We ran r²SCAN on Au3Cu2 in Fmmm (remark: doubtful: the k-mesh, or the interpolation on it, may be too coarse) and found that its unit cell dimension a is 4.059 Å, its cell length b is 4.062 Å and its lattice parameter c is 18.39 Å.
When the P(C) defect (next to 3 Hf and 3 Zr) in Hf₂Zr₃C₂N₃ in No. 160 (1 in 8) is calculated with r²SCAN, the unit cell dimension a is 3.286 Å, the lattice parameter c is 40.23 Å, the mean distance between the dopant and its 6 nearest neighbours is 2.450 Å and the lattice volume change on a per-atom basis is 2.045 %.
When Cs substituting for Ba in BaC2 in C2/c (12.5% Cs) is calculated with r²SCAN, the unit cell dimension a is 7.841 Å, the cell length b is 4.733 Å, the lattice parameter c is 8.276 Å, the mean distance between the dopant and its 8 nearest neighbours is 3.420 Å and the lattice volume change on a per-atom basis is 2.812 %.
When Zr₂TaWC₄ in No. 10 is calculated with r²SCAN, the unit cell dimension a is 5.552 Å, the cell length b is 3.206 Å and the lattice parameter c is 5.588 Å.
We ran r²SCAN on ordered Ca₂AgIn₀.₅Ga₀.₅ in No. 166 and found that its unit cell dimension a is 5.261 Å, its lattice parameter c is 25.73 Å, its ρ_calc is 4.528 g cm⁻³, its mean nearest-neighbour distance is 3.170 Å and its min. internuclear distance is 3.128 Å.
We ran r²SCAN on the Zr(V) defect in Sc₂VRh₅B₂ in No. 127 (1 in 4) and found that its unit cell dimension a is 9.300 Å, its lattice parameter c is 3.108 Å, its mean distance between the dopant and its 8 nearest neighbours is 2.694 Å and its lattice volume change on a per-atom basis is 1.421 %.
We ran r²SCAN on the Fe(Co) defect (next to 9 Co and 3 Ni) in Co₃Ni₂Cu₃ in No. 160 (8.33% Fe) and found that its unit cell dimension a is 2.479 Å, its lattice parameter c is 49.54 Å, its mean distance between the dopant and its 12 nearest neighbours is 2.475 Å and its lattice volume change on a per-atom basis is 0.394 %.
We ran r²SCAN on the Cd(In) defect (site 7 of 8) in ordered InP₀.₅As₀.₃₇₅Sb₀.₁₂₅ in No. 8 (1 in 16) and found that its unit cell dimension a is 28.25 Å, its cell length b is 4.243 Å, its lattice parameter c is 7.445 Å, its mean distance between the dopant and its 4 nearest neighbours is 2.631 Å and its lattice volume change on a per-atom basis is -0.332 %.
When the K(Cs) defect in Cs₂ZnPo₂ in No. 15 (1 in 12) is calculated with r²SCAN, the unit cell dimension a is 10.87 Å, the cell length b is 15.56 Å, the lattice parameter c is 7.374 Å, the mean distance between the dopant and its 8 nearest neighbours is 3.824 Å and the lattice volume change on a per-atom basis is -1.202 %.
When SbS₂ in No. 12 is calculated with HSE06+D3, the unit cell dimension a is 13.67 Å, the cell length b is 3.921 Å, the lattice parameter c is 5.477 Å, the ρ_calc is 4.443 g cm⁻³, the mean nearest-neighbour distance is 2.304 Å and the lattice parameter β (conventional cell) is 108.8 deg.
When the Sc(Hf) defect in HfTa₃C₂ in No. 164 (1 in 6) is calculated with r²SCAN, the unit cell dimension a is 6.294 Å, the lattice parameter c is 5.027 Å, the mean distance between the dopant and its 3 nearest neighbours is 2.293 Å and the lattice volume change on a per-atom basis is 0.027 %.
We ran r²SCAN on SrY2O4 in Cmcm and found that its unit cell dimension a is 3.366 Å, its cell length b is 11.16 Å, its lattice parameter c is 11.10 Å, its ρ_calc is 5.249 g cm⁻³, its mean nearest-neighbour distance is 2.279 Å and its average bond length from Sr to its 6 closest atoms is 2.600 Å. When SrY2O4 (Pnma) is measured, the density is 5.28 g/cm³ (polycrystal, 298 K, 98.8% dense, geometric measurement).
When a (001) slab of Rh₂B (about 8 Å thick) is calculated with GGA-PBEsol, the unit cell dimension a is 4.545 Å, the cell length b is 4.933 Å, the mean nearest-neighbour distance is 2.055 Å and the height difference Δz between the highest and lowest atoms is 6.191 Å.
We ran r²SCAN on Al substituting for Sn in RbSnBi in P63mc (1 in 8) and found that its unit cell dimension a is 4.583 Å, its lattice parameter c is 13.54 Å, its mean distance between the dopant and its 3 nearest neighbours is 2.818 Å and its lattice volume change on a per-atom basis is -0.453 %.
When RhAg8 in I4/mmm is calculated with r²SCAN, the unit cell dimension a is 8.595 Å, the lattice parameter c is 4.098 Å, the ρ_calc is 10.60 g cm⁻³, the mean nearest-neighbour distance is 2.833 Å and the min. internuclear distance is 2.823 Å.
When the Bi(Sn) defect in IrSnSe in No. 14 (1 in 12) is calculated with r²SCAN, the unit cell dimension a is 6.451 Å, the cell length b is 6.379 Å, the lattice parameter c is 6.486 Å, the mean distance between the dopant and its 4 nearest neighbours is 2.725 Å and the lattice volume change on a per-atom basis is 0.710 %.